| Crystal | Space group | System | Theory | Remark | Result | experiment |
|---|---|---|---|---|---|---|
| NbCu2 | P6/mmm | (11-20) surface, 6.4 Å film | r2SCAN | - | D(E) averaged from about 0.2 eV below to about 0.2 eV above EF 0.803 states/eV per atom | - |
| Mn2Si2Y | I4/mmm | - | HSE12 | - | D(E) averaged from about 0.2 eV below to about 0.2 eV above EF 0.272 states/eV per atom; electron spin polarization in an energy window around EF -10.49 %; max. atomic spin moment ms 3.594 μ_B | ordered moment = 2.4 μB (for Mn) |
| MoTaW | - | (100)-cut slab, approximately 13 Å thick, with Co on the outermost Mo sites | HSE06 | - | D(E) averaged from about 0.2 eV below to about 0.2 eV above EF 0.602 states/eV per atom | - |
| Sr2PdAg | P4/mmm | (110) surface, 7.9 Å film | r2SCAN | doubtful | D(E) averaged from about 0.2 eV below to about 0.2 eV above EF 0.482 states/eV per atom | - |
| Nb4W3 | - | (0001) film, about 13 Å thick ({111} on the underlying cubic axes), with Cr for the outermost W | HSE06 | doubtful | D(E) averaged from about 0.2 eV below to about 0.2 eV above EF 0.644 states/eV per atom | - |
| Au3Ga2Pd3 | P-62m | - | HSE06 | - | D(E) averaged from about 0.2 eV below to about 0.2 eV above EF 0.382 states/eV per atom | - |
| Ag3Al | - | (11-20)-cut slab, thickness t ≈ 9 Å | LDA | - | D(E) averaged from about 0.2 eV below to about 0.2 eV above EF 0.321 states/eV per atom | - |
| Au4InSrZn | I-4m2 | - | HISS | - | D(E) averaged from about 0.2 eV below to about 0.2 eV above EF 0.320 states/eV per atom | - |
| GeIr3(101) slab | I4/mcm | 8.8 Å thin film | r2SCAN | - | D(E) averaged from about 0.2 eV below to about 0.2 eV above EF 0.746 states/eV per atom | - |
| HfTi4C2N3 | I4mm | (110) surface, 8.6 Å film | HISS | - | D(E) averaged from about 0.2 eV below to about 0.2 eV above EF 0.231 states/eV per atom | - |
| Sc2Sb | - | (101) film, about 7 Å thick, with Y for the outermost Sc | r2SCAN | - | D(E) averaged from about 0.2 eV below to about 0.2 eV above EF 1.452 states/eV per atom | - |
| AuMoTi2(110) slab | Fm-3m | 8.9 Å thin film | r2SCAN | - | D(E) averaged from about 0.2 eV below to about 0.2 eV above EF 0.832 states/eV per atom | - |
| S4Sc5Si(110) slab | I4/m | 5.8 Å thin film | MS-B86bl | - | D(E) averaged from about 0.2 eV below to about 0.2 eV above EF 0.428 states/eV per atom | - |
| TaPd3 | P21/m | (001) surface, 9.0 Å film | r2SCAN | - | D(E) averaged from about 0.2 eV below to about 0.2 eV above EF 0.685 states/eV per atom | - |
| ScZr4Ru5 | P4/mmm | - | PBEsol | - | D(E) averaged from about 0.2 eV below to about 0.2 eV above EF 0.291 states/eV per atom; Voigt–Reuss–Hill shear modulus 84.70 GPa; E_Hill 221.0 GPa; elastic stiffness c11 348.8 GPa; elastic stiffness c12 111.8 GPa; elastic stiffness c13 107.0 GPa | - |
| HfN4TiZr2(11-20) slab | P3m1 | 7.7 Å thin film | r2SCAN+SOC | - | D(E) averaged from about 0.2 eV below to about 0.2 eV above EF 0.497 states/eV per atom | - |
| Ni2PdSn4 | R-3m | - | HSE06 | - | D(E) averaged from about 0.2 eV below to about 0.2 eV above EF 0.275 states/eV per atom | - |
| AgAuCaIn | F-43m | - | optB88-vdW | - | D(E) averaged from about 0.2 eV below to about 0.2 eV above EF 0.400 states/eV per atom; average electron speed at the Fermi level 8.671 10⁵ m/s | - |
| NbPd2Pt4 | - | (110)-cut slab, about 11 Å thick, orientation given in the ordered crystal's axes, with gold in place of the outermost palladium | rVV10 | - | D(E) averaged from about 0.2 eV below to about 0.2 eV above EF 0.688 states/eV per atom | - |
| PdNi | - | (11-20) film, about 8 Å thick, with Fe for the outermost Pd | PBEsol | - | D(E) averaged from about 0.2 eV below to about 0.2 eV above EF 1.129 states/eV per atom; electron spin polarization in an energy window around EF -73.59 %; max. atomic spin moment ms 3.211 μ_B | - |
| Al3RhRu2(110) slab | P4/mmm | 6.3 Å thin film | HISS+SOC | - | D(E) averaged from about 0.2 eV below to about 0.2 eV above EF 0.288 states/eV per atom | - |
| Se4Zr5 | I4/m | - | r2SCAN | - | D(E) averaged from about 0.2 eV below to about 0.2 eV above EF 0.628 states/eV per atom | - |
| AuBi6Pd | R-3 | - | OFR2 | - | D(E) averaged from about 0.2 eV below to about 0.2 eV above EF 0.530 states/eV per atom | - |
| AlAu4Y5 | P4/mmm | - | mBEEF | - | D(E) averaged from about 0.2 eV below to about 0.2 eV above EF 0.513 states/eV per atom | - |
| RhSb2Sr6 | P-62m | - | HSE03 | - | D(E) averaged from about 0.2 eV below to about 0.2 eV above EF 0.715 states/eV per atom | - |
| Au3In5Sb | Imm2 | (010) surface, 13.9 Å film | WC | - | D(E) averaged from about 0.2 eV below to about 0.2 eV above EF 0.445 states/eV per atom | - |
| O3TiW(100) slab | C2/m | 10.4 Å thin film | HSE06 | - | D(E) averaged from about 0.2 eV below to about 0.2 eV above EF 0.236 states/eV per atom | - |
| AgAl3Ge2La3(10-10) slab | P-62m | 12.6 Å thin film | r2SCAN | - | D(E) averaged from about 0.2 eV below to about 0.2 eV above EF 0.417 states/eV per atom | - |
| Ta8Co | I4/mmm | (110) surface, 13.5 Å film | HISS | - | D(E) averaged from about 0.2 eV below to about 0.2 eV above EF 0.627 states/eV per atom | - |
| Mg4NiAu2 | R-3m | (10-10) surface, 5.2 Å film | HSE06 | - | D(E) averaged from about 0.2 eV below to about 0.2 eV above EF 0.361 states/eV per atom | - |
| AuCu4Y5 | P4/mmm | - | HSEsol | - | D(E) averaged from about 0.2 eV below to about 0.2 eV above EF 0.483 states/eV per atom | - |
| AsNi2Se2 | P63/mmc | two-dimensional (2D) nanosheet, layer number N = 1 | r2SCAN+D3(BJ) | - | D(E) averaged from about 0.2 eV below to about 0.2 eV above EF 0.450 states/eV per atom | - |